First-principles data

Compound, Space group, Method, Alloy formation enthalpy from the P-6m2 parent compounds MoN and TaN [meV atom⁻¹]
Ta2MoN3, #155, RPA@r²SCAN, 1.875